According to HSE, Ni7CuN2 (P4/mmm) (cell parameters taken from Mn7CuN2) has a net spin moment of 0.46 μB per atom.
At the BEEF-vdW level, Sc4ZrS (C2/c) shows a cell volume per atom of 22.9 Å3/atom.
According to WC, TaW2Ag (Fm-3m) has a cell volume per atom of 16.4 Å3/atom.
At the r²SCAN level, BeCd5Te6 (P3m1) shows an electron effective mass of 0.11 m₀.
At the PET-OMAD-S (machine-learned potential) level, Ba2TiTaO6 (Fm-3m) (at a pressure of 4.5 GPa) shows a cell volume per atom of 12.8 Å3/atom.
According to PET-OMat-S (machine-learned potential), CrMnAl2 (P4/mmm) has an arithmetic mean of the Voigt and Reuss shear moduli of 79.88 GPa, a VRH-averaged elastic modulus E of 193.9 GPa, an elastic constant C11 of 233.7 GPa, an elastic constant C12 of 30.52 GPa, an elastic constant C13 of 85.39 GPa and an elastic constant C33 of 150.2 GPa.
At the PET-MAD-S 1.6 (machine-learned potential) level, CsRbCa2Bi2 (P4mm) shows an arithmetic mean of the Voigt and Reuss shear moduli of 10.45 GPa, a VRH-averaged elastic modulus E of 25.62 GPa, an elastic constant C11 of 37.07 GPa, an elastic constant C12 of 2.25 GPa, an elastic constant C13 of 9.13 GPa and an elastic constant C33 of 25.21 GPa.
At the MS2 level, hexagonal niobium diboride shows a cell volume per atom of 9.1 Å3/atom.